Calculations on triclinic La4FeGa3O12 (lanthanum iron gallium oxide) (P-1) with r2SCAN+U yield a band gap pressure coefficient of -3.0 meV/GPa, a calculated band gap volume deformation potential of 0.53 eV, a d ln M/d ln V of 0.03 and a K of 177 GPa.
Calculations on monoclinic Ag2MgCoF6 (silver magnesium cobalt fluoride) (P21/c) with HSE06 hybrid DFT yield a maximum absolute local magnetic moment on Co (atomic-sphere integration) of 2.66 μB.
Calculations on Ag2PdF8 (P21/c) with r2SCAN shifted to the HSE06 gap yield a long-wavelength refractive index of 2.10, an ε_inf of 4.39, a refractive index n (λ = 589 nm) of 2.34, a double refraction at long wavelengths of 0.278, a birefringence (λ = 589 nm) of 0.324 and a threshold energy for direct absorption of 1 per micrometer of 2.41 eV.
Calculations on trigonal BaCoV2O8 (barium cobalt vanadium oxide) (P-3) with r2SCAN+U yield an n-type DOS effective mass of 13 m_e, a conduction-band effective DOS at 300 K of 1.1e+21 cm⁻³, a CB1–CB2 separation within the CBM spin channel of 0.85 eV, an energy separation to the opposite-spin conduction band minimum of 0.34 eV, a hole effective mass of 5.7 m_e and a m_dh* of 7.6 m_e.
With r2SCAN meta-GGA, we obtain for orthorhombic Rh-Pt-Zn compound RhPtZn6 (Pmm2) an unscreened Drude ħω_p of 5.93 eV, a lowest principal unscreened plasma frequency of 4.33 eV, a position of the lowest plasmon resonance of 14.53 eV, a negative of the ratio of the real to the imaginary part of the permittivity at 633 nm of 0.52, a solar-weighted absorptance of an optically thick sample of 35 % and a visible transmittance T_vis at a film thickness of 10 nm of 28 %.
Calculations on monoclinic Cs3Rb2TlCl6 (cesium rubidium thallium chloride) (C2/m) with r2SCAN+rVV10 yield an elastic tensor component C44 of 18.7 GPa, an elastic tensor component C55 of 5.6 GPa, an elastic tensor component C66 of 4.0 GPa, an elastic tensor component C15 of 6.7 GPa, an elastic tensor component C25 of -3.8 GPa and an elastic tensor component C35 of -3.4 GPa.
Calculations on triclinic Mg2FeV3O11 (magnesium iron vanadium oxide) (P-1) with r2SCAN+U yield a number of 3d electrons per iron atom in filled states of 5.6, a VBM-referenced center of mass of the occupied Fe 3d partial DOS of -5.71 eV, a number of 3d electrons per vanadium atom in filled states of 2.9, a VBM-referenced center of mass of the occupied V 3d partial DOS of -3.31 eV, a number of 2p electrons per oxygen atom in filled states of 4.9 and a VBM-referenced center of mass of the occupied O 2p partial DOS of -2.36 eV.
Calculations on monoclinic BaCe(PO4)2 (C2/c) with r2SCAN meta-GGA yield a c-axis hole mass m_h,c of 1.9 m_e, a b-axis hole mass m_h,b of 3.3 m_e and a m_h* normal to the bc plane of 42 m_e.
Calculations on GeP (R3m) with r2SCAN+rVV10 yield a Ge–P nearest-neighbor distance of 2.34 Å.
With r2SCAN meta-GGA, we obtain for monoclinic Sr-Pd-Ag compound Sr4PdAg2 (C2/m) a strontium 4d density of states at the Fermi energy per eV per strontium atom of 0.44, a palladium 4d density of states at the Fermi energy per eV per palladium atom of 0.037 and a silver 4d density of states at the Fermi energy per eV per silver atom of 0.020.
Calculations on monoclinic Mg-Au-Al compound Mg16AuAl12 (Cm) with r2SCAN meta-GGA yield a plasma energy ħω_p of 3.99 eV, an rms electron group velocity at E_F of 6.11 ×10⁵ m/s, a ρλ of 20.5 ×10⁻¹⁶ Ω m², a smallest intraband plasma frequency of 3.96 eV, a largest principal plasma frequency of 4.02 eV and a best-axis ρλ of 20.3 ×10⁻¹⁶ Ω m².
With r2SCAN meta-GGA, we obtain for orthorhombic Sr-Cu-Zn compound SrCu2Zn3 (Cmcm) an absorption cross section per particle volume (C_abs/V) for a small sphere immersed in water, 400 to 700 nm of 28 μm²/μm³ and an absorption cross section per particle volume (C_abs/V) for a small sphere immersed in water, 700 to 1350 nm of 3.1 μm²/μm³.
Calculations on Hf2Mn3Ge (R-3m) with r2SCAN meta-GGA yield a hafnium electric field gradient (V_zz) of -8.88 ×10²¹ V/m², a η of the EFG at Hf of 0.14, a modulus of the hafnium nuclear quadrupole coupling e²Qq/h of 724 MHz, a highest-frequency Hf NQR line of 155 MHz, a manganese electric field gradient (V_zz) of -3.33 ×10²¹ V/m² and a η of the EFG at Mn of 0.70.
With r2SCAN meta-GGA, we obtain for orthorhombic CaBi2UO8 (calcium bismuth uranium oxide) (Cmmm) a ΔE_f of -2.19 eV per atom.
Calculations on WRh4Zn3 (P4/mmm) with r2SCAN meta-GGA yield an interband imaginary permittivity ε″ at 3 eV of 28 and an interband imaginary permittivity ε″ at 5 eV of 7.4.
Calculations on tetragonal Sc-Ti-Co compound ScTi2Co2 (I4/mmm) with r2SCAN meta-GGA yield a lightness (L*) of 78, an a* of 0.00, a CIELAB yellow-blue coordinate b* of 1 and a chroma (C*_ab) of 1.
Calculations on rhombohedral Sc8PTe3S3 (R-3m) with r2SCAN meta-GGA yield a plasma energy ħω_p of 2.25 eV, an rms electron group velocity at E_F of 3.52 ×10⁵ m/s, a ρλ of 37.2 ×10⁻¹⁶ Ω m², a smallest intraband plasma frequency of 1.09 eV, a largest principal plasma frequency of 2.64 eV and a best-axis ρλ of 27.0 ×10⁻¹⁶ Ω m².
Calculations on the 121Sb Mössbauer spectrum of V6IrSb (Pm-3) with r2SCAN meta-GGA yield a Sb isomer shift relative to InSb of 3.28 mm/s and a Sb quadrupole coupling constant of 0.00 mm/s.
Calculations on monoclinic RbCo5S8 (rubidium cobalt sulfide) (C2/m) with r2SCAN meta-GGA yield a m_h* at 10° from [10−1] of 0.76 m_e, a b-axis hole mass m_h,b of 2.9 m_e and a m_h* at 30° from [101] of 9.4 m_e.
Calculations on monoclinic Au-In-Sn compound AuIn8Sn2 (C2/m) with r2SCAN meta-GGA yield a B_0 of 43 GPa.
Calculations on orthorhombic Sc-Ga-Al compound Sc2Ga3Al (Fmmm) with r2SCAN meta-GGA yield a ρλ figure of merit along the worst transport axis of 20.8 ×10⁻¹⁶ Ω m².
Calculations on MnCrTe3 (R-3) with r2SCAN+rVV10 yield a number of 5p electrons per tellurium atom in filled states of 4.5 and a centre of gravity of the occupied Te 5p states with respect to the Fermi energy of -2.91 eV.
Calculations on triclinic C16H28Cl2N4NiO8 (P-1) with r2SCAN+rVV10 yield a number of 2p electrons per nitrogen atom in filled states of 3.6, a VBM-referenced center of mass of the occupied N 2p partial DOS of -5.47 eV, a number of 1s electrons per hydrogen atom in filled states of 0.6, a VBM-referenced center of mass of the occupied H 1s partial DOS of -5.53 eV, a number of 3d electrons per nickel atom in filled states of 8.5 and a VBM-referenced center of mass of the occupied Ni 3d partial DOS of -1.03 eV.
With r2SCAN meta-GGA, we obtain for 193Ir Mössbauer spectroscopy of tetragonal Ti-Mn-Ir compound Ti2MnIr (P4/mmm) an Ir isomer shift δ (vs. Ir metal) of 1.96 mm/s.
With r2SCAN meta-GGA, we obtain for CaSc (P4/nmm) a width of the photon-energy range with hyperbolic dispersion of 0.00 eV and an average interband ε₂ between 800 and 2500 nm of 35.
Calculations on RbPSeS2 (Immm) with r2SCAN+rVV10 shifted to the HSE06 gap yield a calculated absorption edge offset above E_g of 0.20 eV, a threshold energy for direct absorption of 10 per micrometer of 3.00 eV, a coefficient of direct absorption for 589 nm light of 0.00 per μm and an ideal solar cell efficiency η (thickness L = 0.5 μm, direct absorption) of 12.1 %.
With r2SCAN meta-GGA, we obtain for orthorhombic Hf-Ni-Zn compound Hf3Ni2Zn9 (Immm) a ⟨V_Bader⟩(Hf) of 15.0 Å3, a ⟨V_Bader⟩(Ni) of 13.9 Å3 and a ⟨V_Bader⟩(Zn) of 15.1 Å3.
With r2SCAN meta-GGA, we obtain for rhombohedral Sr-La-Ir compound SrLa2Ir (R-3m) a total magnetic moment per atom of 0.05 μB/atom.
Calculations on orthorhombic Sr-Ca-Pt-Ga compound SrCaPtGa (Amm2) with r2SCAN meta-GGA yield a strontium electric field gradient (V_zz) of -4.15 ×10²¹ V/m², a η of the EFG at Sr of 0.44, a modulus of the strontium nuclear quadrupole coupling e²Qq/h of 30.6 MHz, a highest-frequency Sr NQR line of 5.02 MHz, a calcium electric field gradient (V_zz) of -1.22 ×10²¹ V/m² and a η of the EFG at Ca of 0.05.
With r2SCAN+rVV10, we obtain for Tl3Pm2YSe6 (C2/m) a number of 6s electrons per thallium atom in filled states of 1.9, a VBM-referenced center of mass of the occupied Tl 6s partial DOS of -4.90 eV, a number of 6p electrons per thallium atom in filled states of 0.9, a number of 5d electrons per promethium atom in filled states of 1.8, a number of 4d electrons per yttrium atom in filled states of 1.8 and a number of 4p electrons per selenium atom in filled states of 4.6.
With r2SCAN+U shifted to the HSE06 gap, we obtain for monoclinic BaGa2UBr8 (barium gallium uranium bromide) (P2/m) a long-wavelength refractive index of 1.89, an ε_inf of 3.57, a refractive index n (λ = 589 nm) of 1.98, a double refraction at long wavelengths of 0.077, a birefringence (λ = 589 nm) of 0.114 and a threshold energy for direct absorption of 1 per micrometer of 2.45 eV.
With r2SCAN+rVV10 shifted to the HSE06 gap, we obtain for triclinic C11H7Br2N5O6 (P-1) a calculated absorption edge offset above E_g of 0.11 eV, a threshold energy for direct absorption of 10 per micrometer of 3.68 eV, a coefficient of direct absorption for 589 nm light of 0.00 per μm and an ideal solar cell efficiency η (thickness L = 0.5 μm, direct absorption) of 9.5 %.